Calculations on Si4Ge2CSn (space group P3m1) (P3m1 order with 8% unlike pairs) with r2SCAN (remark: doubtful: it includes the strain energy of another functional's geometry) yield an energy relative to the P3m1 ordering with 31% unlike pairs of -53.06 meV/atom.